Calculated properties

| crystal | symmetry | system | theory | mean transverse strain [%] |
|---|---|---|---|---|
| CuAlS2 | P63/mmc | +1.2% uniaxial strain along [11-20] | r2SCAN | -0.222 |